Calculated properties

YInO2 (#8) by r2SCAN meta-GGA => density 5.43 g/cm³, cohesive energy 5.57 eV/atom